Simulation summary

In-Zn-O in the amorphous phase (In:Zn at. ratio 1:1), O atom (bonded to 1 In and 2 Zn; 2.76 Å from the defect) at interstitial H (charge -1; as H on metal; nearest metals In at 1.8 Å, In at 2.7 Å, Zn at 2.9 Å, In at 2.9 Å and Zn at 3.5 Å) | HSE06 on r²SCAN geometries (remark: such values missed their lab check; a learned potential made the glass; the structure isn't a minimum in HSE06; usually not the lowest form at this charge) | ¹⁷O quadrupolar coupling constant C_Q: 4.05 MHz
amorphous phase of In-Ga-Zn-O with 1:2:1 cation stoichiometry, O atom (bonded to 3 In and 1 Ga; to 2 In and 1 Ga without the defect; 3.14 Å from the defect) at an O vacancy holding one H (charge +1; as H on metal; the missing O was bonded to 2 In, 1 Ga and 1 Zn; nearest metals Zn at 2.0 Å, In at 2.2 Å, In at 2.3 Å, Ga at 2.5 Å and In at 3.3 Å) | r²SCAN (remark: such values missed their lab check; a learned potential made the glass; the sign means little, as η is near 1) | ¹⁷O quadrupolar coupling constant C_Q: -2.44 MHz | electric-field-gradient (EFG) asymmetry η: 0.96
In-Zn-O in the amorphous phase (In:Zn at. ratio 5:1), O atom (bonded to 3 In and 1 Zn at 2.02 to 2.20 Å), quenched sample no. 5, free of defects | LAK on r²SCAN geometries (remark: such values missed their lab check; a learned potential made the glass; the sign means little, as η is near 1) | ¹⁷O quadrupolar coupling constant C_Q: 1.24 MHz
amorphous In-Zn oxide (In:Zn = 2:1), O atom (bonded to 4 In; 3.58 Å from the defect) at an O vacancy with one H 2.5 Å away (charge -1; as H on metal; the missing O was bonded to 4 In; the metals nearest to the vacant site are In at 1.6 Å, In at 1.9 Å, In at 2.4 Å, In at 2.6 Å and Zn at 3.6 Å) | LAK on r²SCAN geometries (remark: such values missed their lab check; a learned potential made the glass; it may ionize in a larger cell; metals trap two of the electrons, and in HSE06 such forms are almost never as stable as charge +1) | ¹⁷O quadrupolar coupling constant C_Q: -2.59 MHz
amorphous phase of In-Ga-Zn-O with 3:1:1 cation stoichiometry, O atom (bonded to 3 In and 1 Ga; 3.96 Å from the defect) at an O vacancy holding two H (charge 0; as two H on metals; the missing O was bonded to 3 In and 1 Zn; nearest metals In at 2.1 Å, In at 2.1 Å, Zn at 2.3 Å, In at 2.5 Å and Zn at 2.9 Å) | r²SCAN (remark: such values missed their lab check; a learned potential made the glass) | ¹⁷O quadrupolar coupling constant C_Q: 1.80 MHz | electric-field-gradient (EFG) asymmetry η: 0.73
amorphous phase of In-Ga-Zn-O with 1:4:1 cation stoichiometry, O atom (bonded to 1 In and 2 Ga at 1.89 to 2.10 Å), quenched sample no. 4, free of defects | r²SCAN with semicore states (remark: such values missed their lab check; a learned potential made the glass) | ¹⁷O quadrupolar coupling constant C_Q: 4.32 MHz
In-Ga-O in the amorphous phase (In:Ga at. ratio 1:5), O atom (bonded to 3 Ga; 3.66 Å from the defect) at interstitial H (charge +1; as a hydroxyl; nearest metals Ga at 2.3 Å, Ga at 2.5 Å, Ga at 2.7 Å, In at 2.9 Å and In at 3.1 Å) | r²SCAN (remark: such values missed their lab check; a learned potential made the glass) | ¹⁷O quadrupolar coupling constant C_Q: 3.93 MHz | electric-field-gradient (EFG) asymmetry η: 0.45
amorphous phase of In-Ga-Zn-O with 2:3:1 cation stoichiometry, O atom (neighbours Ga at 1.92 Å (which has 4 O), Ga at 1.95 Å (5 O), In at 2.19 Å (6 O), Zn at 2.39 Å (4 O); 2.42 Å from the defect) at interstitial H (charge -1; as H on metal; nearest metals Zn at 1.7 Å, Ga at 2.0 Å, In at 2.2 Å, In at 2.3 Å and Zn at 2.9 Å) | r²SCAN (remark: such values missed their lab check; a learned potential made the glass; usually not the lowest form at this charge) | ¹⁷O quadrupolar coupling constant C_Q: 4.57 MHz | electric-field-gradient (EFG) asymmetry η: 0.64
amorphous In-Ga-Zn oxide (In:Ga:Zn = 3:2:1), O atom (bonded to 3 In; 3.15 Å from the defect) at interstitial H (charge -1; as H on metal; nearest metals In at 1.8 Å, In at 2.2 Å, Zn at 2.8 Å, In at 3.2 Å and Ga at 3.4 Å) | LAK on r²SCAN geometries (remark: such values missed their lab check; a learned potential made the glass; usually not the lowest form at this charge) | ¹⁷O quadrupolar coupling constant C_Q: 5.52 MHz
amorphous phase of In-Ga-Zn-O with 5:1:6 cation stoichiometry, O atom (bonded to 4 Zn at 1.96 to 2.04 Å), quenched sample no. 6, free of defects | r²SCAN with semicore states (remark: such values missed their lab check; a learned potential made the glass) | ¹⁷O quadrupolar coupling constant C_Q: -2.46 MHz
In-Ga-O in the amorphous phase (In:Ga at. ratio 1:2), O atom (bonded to 1 In and 2 Ga; 2.59 Å from the defect) at interstitial H (charge -1; as H on metal; nearest metals Ga at 1.7 Å, Ga at 1.9 Å, In at 3.3 Å, Ga at 3.4 Å and Ga at 3.4 Å) | HSE06 on r²SCAN geometries (remark: such values missed their lab check; a learned potential made the glass; usually not the lowest form at this charge) | ¹⁷O quadrupolar coupling constant C_Q: 5.43 MHz
amorphous In-Ga oxide (In:Ga = 1:1), O atom (bonded to 3 Ga; 3.03 Å from the defect) at an O vacancy (charge 0; the missing O was bonded to 3 Ga; nearest metals Ga at 1.5 Å, Ga at 1.6 Å, Ga at 2.4 Å, In at 3.4 Å and Ga at 3.4 Å) | r²SCAN (remark: such values missed their lab check; a learned potential made the glass) | ¹⁷O quadrupolar coupling constant C_Q: 5.23 MHz | electric-field-gradient (EFG) asymmetry η: 0.60
Ga-Zn-O in the amorphous phase (Ga:Zn at. ratio 1:1), O atom (bonded to 3 Ga at 1.87 to 1.94 Å), quenched sample no. 4, free of defects | LAK on r²SCAN geometries (remark: such values missed their lab check; a learned potential made the glass) | ¹⁷O quadrupolar coupling constant C_Q: 4.96 MHz
amorphous In-Ga-Zn oxide (In:Ga:Zn = 1:3:6), O atom (bonded to 4 Zn; 3.12 Å from the defect) at two interstitial H from a split H2 (charge 0; as one H on metal and a hydroxyl; the metals nearest to either H are Zn at 1.7 Å, Zn at 1.8 Å, Ga at 2.3 Å, Zn at 2.5 Å and In at 2.7 Å) | LAK on r²SCAN geometries (remark: such values missed their lab check; a learned potential made the glass) | ¹⁷O quadrupolar coupling constant C_Q: 1.75 MHz
amorphous InGaZnO4, O atom (bonded to 2 In and 1 Zn; 3.94 Å from the defect) at an O vacancy (charge +2; the missing O was bonded to 4 Zn; nearest metals Zn at 2.3 Å, Zn at 2.4 Å, Zn at 2.4 Å, Zn at 3.3 Å and Zn at 3.4 Å) | LAK on r²SCAN geometries (remark: such values missed their lab check; a learned potential made the glass) | ¹⁷O quadrupolar coupling constant C_Q: 2.24 MHz
amorphous Ga2O3, O atom (bonded to 3 Ga; 2.38 Å from the defect) at an O vacancy (charge 0; the missing O was bonded to 4 Ga; nearest metals Ga at 1.2 Å, Ga at 1.7 Å, Ga at 2.2 Å, Ga at 2.5 Å and Ga at 3.5 Å) | HSE06 on r²SCAN geometries (remark: such values missed their lab check; a learned potential made the glass; the sign means little, as η is near 1) | ¹⁷O quadrupolar coupling constant C_Q: 5.61 MHz
In-Zn-O in the amorphous phase (In:Zn at. ratio 1:2), O atom (bonded to 4 In; 2.54 Å from the defect) at an O vacancy (charge +2; the missing O was bonded to 3 In and 1 Zn; nearest metals In at 2.2 Å, Zn at 2.2 Å, In at 2.5 Å, In at 2.5 Å and Zn at 3.2 Å) | HSE06 on r²SCAN geometries (remark: such values missed their lab check; a learned potential made the glass; includes a lasting rearrangement of the glass; the sign means little, as η is near 1) | ¹⁷O quadrupolar coupling constant C_Q: 1.61 MHz
amorphous In-Ga oxide (In:Ga = 2:1), O atom (bonded to 4 In; to 4 In and 1 Ga without the defect; 2.60 Å from the defect) at an O vacancy with one H 4.1 Å away (charge -1; as H on metal; the missing O was bonded to 1 In and 2 Ga; the metals nearest to the vacant site are In at 1.6 Å, In at 1.6 Å, In at 2.9 Å, In at 3.2 Å and Ga at 3.5 Å) | HSE06 on r²SCAN geometries (remark: such values missed their lab check; a learned potential made the glass; metals trap two of the electrons, and in HSE06 such forms are almost never as stable as charge +1) | ¹⁷O quadrupolar coupling constant C_Q: 2.21 MHz
amorphous phase of In-Ga-Zn-O with 1:3:2 cation stoichiometry, O atom (bonded to 2 Ga and 2 Zn; 2.84 Å from the defect) at an O vacancy holding two H (charge 0; as two H on metals; the missing O was bonded to 2 Ga and 2 Zn; nearest metals Zn at 1.9 Å, Ga at 2.0 Å, Ga at 2.1 Å, Zn at 2.4 Å and Zn at 3.4 Å) | HSE06 on r²SCAN geometries (remark: such values missed their lab check; a learned potential made the glass; the sign means little, as η is near 1) | ¹⁷O quadrupolar coupling constant C_Q: -2.37 MHz
In-Ga-O in the amorphous phase (In:Ga at. ratio 3:1), O atom (bonded to 4 In; 2.83 Å from the defect) at an O vacancy holding one H (charge +1; as H on metal; the missing O was bonded to 4 In; nearest metals In at 1.9 Å, In at 2.3 Å, In at 2.6 Å, In at 2.8 Å and In at 3.3 Å) | LAK on r²SCAN geometries (remark: such values missed their lab check; a learned potential made the glass; the sign means little, as η is near 1) | ¹⁷O quadrupolar coupling constant C_Q: 3.23 MHz
amorphous Ga-Zn oxide (Ga:Zn = 5:1), O atom (bonded to 3 Ga; 2.80 Å from the defect) at interstitial H (charge -1; as H on metal; nearest metals Ga at 1.5 Å, Zn at 2.0 Å, Ga at 3.0 Å, Ga at 3.3 Å and Ga at 3.3 Å) | HSE06 on r²SCAN geometries (remark: such values missed their lab check; a learned potential made the glass; usually not the lowest form at this charge; includes a lasting rearrangement of the glass) | ¹⁷O quadrupolar coupling constant C_Q: 4.94 MHz
Ga-Zn-O in the amorphous phase (Ga:Zn at. ratio 2:1), O atom (bonded to 2 Ga at 1.79 to 1.83 Å), quenched sample no. 3, free of defects | r²SCAN with semicore states (remark: such values missed their lab check; a learned potential made the glass) | ¹⁷O quadrupolar coupling constant C_Q: -5.62 MHz
Ga-Zn-O in the amorphous phase (Ga:Zn at. ratio 1:2), O atom (bonded to 1 Ga and 2 Zn; 3.13 Å from the defect) at interstitial H (charge -1; as H on metal; nearest metals Zn at 1.7 Å, Ga at 1.7 Å, Ga at 2.7 Å, Zn at 2.8 Å and Zn at 3.1 Å) | LAK on r²SCAN geometries (remark: such values missed their lab check; a learned potential made the glass; usually not the lowest form at this charge) | ¹⁷O quadrupolar coupling constant C_Q: 5.06 MHz
amorphous In2O3, O atom (bonded to 5 In at 2.22 to 2.52 Å), quenched sample no. 6, free of defects | LAK on r²SCAN geometries (remark: such values missed their lab check; a learned potential made the glass) | ¹⁷O quadrupolar coupling constant C_Q: -2.78 MHz